Calculated properties

At the r2SCAN+rVV10 level, K-doped m-HfO₂ (P21/c), 6.25 cat% K, with 4.69% compensating O vacancies (unstressed, disorder represented by a single Hf₃₀K₂O₆₁ quasirandom cell) shows a Bader charge of K (average) of 0.81 e, a Bader charge of Hf (average) of 2.71 e and a Bader charge of O (average) of -1.36 e.